Simulation summary

r2SCAN meta-GGA predicts that Mn$_{i}$ diffusion in NiSi$_2$ in Fm-3m has a Bader atomic charge of manganese in the transition-state configuration of 0.30 e, a Mn magnetic moment at the saddle point of 2.75 Bohr magnetons, a transition-state relaxation volume of 15.7 Å³, a shortest Mn-Si interatomic distance at the saddle point of 2.22 Å and a shortest Mn-Ni interatomic distance at the saddle point of 2.38 Å.

r2SCAN meta-GGA gives an added Mn atom in Nb$_2$N in P-31m (having taken the site of one N, which it pushed off) a Bader charge on Mn of -1.01 e, an atomic magnetic moment of manganese of 0 Bohr magnetons, a relaxation volume ΔV$_{rel}$ of 14.2 Å³, a shortest Mn-N interatomic distance of 2.15 Å and a shortest Mn-Nb interatomic distance of 2.33 Å.